formula, symmetry, case, functional, remark, result
NbMoS2Se2, P3m1, "W substituting for Mo, 1 in 4", SCAN, doubtful, electronic DOS in a window of about ±0.4 eV centered on the Fermi energy 0.367 states/eV per atom
Sn2SiGe3, #156, "Sb substituting for Sn (Sb_Sn) (next to 4 Ge), 1 in 8", PBE, -, cell parameter a 4.260 angstrom; c 10.49 angstrom; average bond length at the dopant site (4 nearest neighbors) 2.699 angstrom; volume change per atom 1.035 %
Sr2TiSnO6, I4/m, -, PET-MAD-S 1.6 (machine-learned potential), -, cell volume per atom 12.6 Å^3/atom
TaSe2, -, "neutral Ta vacancy defect (Vac_Ta) in a sheet, 36-atom cell, Se-rich", PBE, doubtful, formation energy E_f 0.40 eV
MoWTe4, #59, "freestanding sheet, 2 layers", optB88-vdW, -, ionization energy 4.26 eV
Hf3TiN4, P-1, "V substituting for Hf (site 2 of 2), under +1.5% of biaxial strain in the (010) plane ({110} on the underlying cubic axes), 1 in 12", PBE, doubtful, substitutional energy 1.73 eV
rock-salt YAs, #225, "Te substituting for As (Te_As), 1 in 16", r2SCAN, -, cell parameter a 5.847 angstrom; average bond length at the dopant site (6 nearest neighbors) 3.039 angstrom; volume change per atom 1.133 %
Hf2TiSi6, #21, "neutral Hf vacancy defect (Vac_Hf), 36-atom cell", PBEsol, -, electronic DOS in a window of about ±0.4 eV centered on the Fermi energy 0.435 states/eV per atom